First-principles data

DFT-r2SCAN run on Sr2InSn (space group P21/m), (100) surface, 12.5 Å film finished: density of states within about 0.2 eV of the Fermi level = 0.604 states/eV per atom
HSE12s run on tetragonal TiRu2Ni3Al4 (space group P4mm, #99), (110)-oriented surface, thickness t = 8.4 Å finished: work function = 4.64 eV
DFT-r2SCAN run on tetragonal CuIn2PSe2 (space group I-4m2, #119), substitutional Cd impurity at the Cu site, 1 of 5 replaced finished: substitution energy = 0.14 eV
DFT-PBEsol run on hexagonal CaBSi (space group P-6m2, #187), (11-20)-oriented surface, thickness t = 10.6 Å finished: surface energy = 1.63 J/m²